r2SCAN predicts that AgHg2AlSe4 (I-42m) has a r2SCAN gap without the coupling of 0.46 eV.

r2SCAN+rVV10 gives InPo (R3m) an interband ε2 (3 eV) of 21 and an interband ε2 (5 eV) of 8.4.

r2SCAN gives BaCuCm2O5 (P4/mbm) an electron density of states mass of 6.4 m_e, an effective density of conduction states at 300 K of 4.1e+20 per cm³, a distance to the next conduction band of its spin of 1.71 eV, a hole mass of 9.6 m_e, a hole density of states mass of 9.8 m_e and an effective density of valence states at 300 K of 7.7e+20 per cm³.

HSE06 gives SrFe2AsP (I4mm) a calculated band gap of 0.09 eV.

r2SCAN predicts that Y2CoZnC (P4/mmm) has a shear modulus of 59.7 GPa, a Young's modulus of 149 GPa, a Poisson ratio of 0.25, a density of 5.78 g/cm³, a hydrostatic bulk modulus of 98.6 GPa and a universal anisotropy index of 1.1.

r2SCAN+rVV10 gives CsHg2Br5 (P2_1/m) a nearest neighbours (Hg–Br) of 2.46 Å and a nearest neighbours (Cs–Br) of 3.70 Å.

r2SCAN+rVV10 predicts that CePu2I6 (C2/m) has a sizes of spin moments (with spin-orbit coupling, Ce) of 1.41 μB, a sizes of spin moments (with spin-orbit coupling, Pu) of 5.26 μB and a net spin moment (with spin-orbit coupling) of 13.71 μB per formula unit.

r2SCAN predicts that V2Ni6Ru (C2/m) has a states at the Fermi level of 0.96 per eV per atom.